Compound, Space group, Functional, B_0 [GPa]
triclinic C₁₀H₁₅ClN₄O₂S, P-1, r2SCAN+rVV10, 14